Simulation summary

With PBEsol, we obtain for an Al₂V₂O₇(001) slab [C2/c] (d_slab = 9.7 Å) a net moment of 0.2 μB/atom.

With vdW-DF-cx, we obtain for a HfCrP(001) slab [Pnma] (d_slab = 3.7 Å) (remark: doubtful) a net moment of 0.0 μB/atom.

Calculations on the (311) surface of RhCo3 [Pm-3m] (4.3 Å film) with HSE06 yield a net moment of 1.8 μB/atom.

Calculations on a MnNi₃(0001) slab [P6₃/mmc] (d_slab = 8.1 Å) with HISS yield a net moment of 1.6 μB/atom.